a vacuum-separated ZrO2 (001) slab containing 6 cation planes and constructed from the non-centrosymmetric orthorhombic structure (space group Pca2_1) (polar c axis, 1 HF adsorbed on each surface per 27 Å² cell, surfaces labeled by the as-cut polarization) was studied in r2SCAN+rVV10 (remark: not checked against measurements; the film left that phase as it relaxed, and what it became depends on the search), where its excess stress per surface in the direction of the 5.06 Å cell edge (positive values tensile) equals -2.87 N/m, its surface excess stress per side of the slab, at right angles to the 5.06 Å cell axis (negative if compressive) equals 4.28 N/m and its excess shear stress abs(σ_12) per slab surface (axis 1 along the 5.06 Å lattice vector) equals 1.43 N/m.